[r²SCAN+U+rVV10] Cs3FeCl5 (space group P21/m): enthalpy of formation = -1.95 eV atom⁻¹
[r²SCAN+rVV10] MnN2H4 (space group No. 72): enthalpy of formation = -0.38 eV atom⁻¹
[PBE] LiSc6Mg (space group P-6m2): enthalpy of formation = 0.10 eV atom⁻¹
[r2SCAN] KMoS2 (space group P-1): enthalpy of formation = -1.04 eV atom⁻¹